DFT results

wurtzite GaN (P63mc), Fe on Ga's site next to Li on Ga's site, charge +1, spin 3, about Cs symmetry, nucleus: Ga with 4 N at 1.93 to 1.96 Å, 3.2 Å from the atom with the most spin, mean of 2 alike, the higher in isotropic coupling's size of 2 such | PBEsol on HSE06 geometries (remark: may be spin-contaminated; not a gapped ground state in this method; the isotropic part lacks core polarization) | isotropic hyperfine parameter a(⁶⁹Ga): 13.1 MHz | b(⁶⁹Ga) (axial hf term, A∥ = a + 2b): 1.98 MHz